GGA-PBE predicts that neutral W_Ti (site 4 of 4) in Ti9WGe6 in Amm2, #38 (32-atom simulation cell) has an average nearest-neighbor outward relaxation at the defect site of 0.008 Å and a displacement d_max of the most displaced host atom of 0.122 Å.
GGA-PBEsol gives neutral Va_Si in ZrCuSiAs in P4/nmm, #129 (32-atom simulation cell) an average nearest-neighbor outward relaxation at the defect site of 0.014 Å and a displacement d_max of the most displaced host atom of 0.061 Å.
GGA-PBE predicts that a neutral Fe-on-Pd antisite in FeCoPd in I4mm (27-atom cell) has an average nearest-neighbor outward relaxation at the defect site of -0.035 Å and a displacement d_max of the most displaced host atom of 0.081 Å.
r2SCAN+D3(BJ) gives neutral Ti_Te (next to 3 Ti) in HfTiSe2Te2 in P3m1, #156 (24-atom simulation cell) an average nearest-neighbor outward relaxation at the defect site of 0.046 Å and a displacement d_max of the most displaced host atom of 0.164 Å.
GGA-PBEsol gives neutral C_S in Nb2SC MAX phase (32-atom simulation cell) an average nearest-neighbor outward relaxation at the defect site of -0.182 Å and a displacement d_max of the most displaced host atom of 0.182 Å.
GGA-PBEsol predicts that a neutral N vacancy (site 1 of 2) in β-Ge3N4 in P63/m (28-atom cell) has an average nearest-neighbor outward relaxation at the defect site of -0.116 Å and a displacement d_max of the most displaced host atom of 0.118 Å.
GGA-PBEsol predicts that neutral Va_Si in Si2P2S in Cmc21, #36 (30-atom simulation cell) has an average nearest-neighbor outward relaxation at the defect site of 0.056 Å and a displacement d_max of the most displaced host atom of 0.994 Å.
GGA-PBEsol predicts that neutral Sn_Ge (next to 4 Ge) in SnGe2 in P-3m1, #164 (24-atom simulation cell) has an average nearest-neighbor outward relaxation at the defect site of 0.110 Å and a displacement d_max of the most displaced host atom of 0.145 Å.
r²SCAN gives neutral Va_Pt (next to 4 Ge, 4 Ni and 2 Si) in Pt2Ni2SiGe3 in Pm, #6 (32-atom simulation cell) an average nearest-neighbor outward relaxation at the defect site of -0.107 Å and a displacement d_max of the most displaced host atom of 0.300 Å.
GGA-PBEsol predicts that neutral Va_O in rutile germanium(IV) oxide in P42/mnm, #136 (24-atom simulation cell) has an average nearest-neighbor outward relaxation at the defect site of -0.052 Å and a displacement d_max of the most displaced host atom of 0.107 Å.
GGA-PBEsol predicts that neutral Va_O (next to 3 Ga) in In2GaAlO6 in P-6m2, #187 (30-atom simulation cell) has an average nearest-neighbor outward relaxation at the defect site of -0.107 Å and a displacement d_max of the most displaced host atom of 0.107 Å.
GGA-PBE predicts that a neutral N vacancy (site 1 of 3) in Ga5AlN6 in P31m (36-atom cell) has an average nearest-neighbor outward relaxation at the defect site of -0.052 Å and a displacement d_max of the most displaced host atom of 0.083 Å.